The (100) surface of Ni3Sb (I4/mmm) (3.7 Å film) was studied in DFT-PBEsol, where its surface energy γ equals 1.82 J/m2. The (0001) facet of RhZn2Ga (P6_3/mmc, #194) (film 4.0 angstroms in thickness) was studied in optB88-vdW (remark: doubtful: it includes the strain energy of another functional's geometry), where its surface energy γ equals 1.22 J/m2.